DFT results

PBE predicts that Ga substituting for Sn (site 5 of 5) in Si6GeSn5 [P3m1] (1 in 15) (remark: doubtful) has an energy of substitution of -0.02 eV.

PBE gives a neutral As vacancy (site 1 of 6) in monoclinic In2GaAs3 [#8] (36-atom cell, from the pure elements) (remark: doubtful) an energy of formation of 2.09 eV.

rev-vdW-DF2 gives a 2D slab of monoclinic HfZrSe2Te2 [#6] (2 layers) (remark: doubtful: differences from other cells or methods may come from unequal k-meshes, smearings or other settings) an electronic density of states near the Fermi level (within about 0.2 eV) of 0.202 states/eV per atom.

r2SCAN+D3(BJ) predicts that a sheet of VF4 [P21/c] (1 layer) has an energy of cleavage of 0.23 J/m2.